Computed values

| Crystal | Space group | Case | Method | Result | experiment |
|---|---|---|---|---|---|
| VCrC(111) surface | P21212, #18 | - | r2SCAN | surface energy γ 2.64 J m-2 | - |
| LiPb3(001) surface | I4/mmm, #139 | - | r2SCAN | surface energy γ 0.34 J m-2 | - |
| Fe4Co | I4/mmm | - | r2SCAN | calculated energy band gap 0.00 eV | - |
| B3 ZnO | - | - | r2SCAN | volumetric mass density 5.70 g cm⁻³; ΔE vs. competing phases 9 meV atom⁻¹; cohesive energy 3.76 eV per atom | ZnO (P63mc): cohesive energy 174 kcal/mol (four-coordinate structure); ZnO (zincite, P63mc): density 5.68 g/cm³ (from specific gravity) |
| CuCdAlTe3 | C2221 | neutral Cu vacancy | r2SCAN+rVV10 | change in net spin moment caused by a single vacancy 0.00 Bohr magnetons | - |
| Sr3AsP2 | P-62m | - | HSE06 | formation energy per atom -1.17 eV per atom | - |
| CdZn2S3 | Cc | - | r2SCAN | electronic part of the relative permittivity at the r²SCAN level 5.48 | - |
| stannite CuZn2InSe4 | - | - | the study of doping limits (r2SCAN, against HSE06's band edges) | n-type pinning energy below the CBM 0.17 eV; p-type Fermi-level pinning energy above the valence-band maximum 0.29 eV; larger of the n-type and p-type doping limits 0.29 eV | - |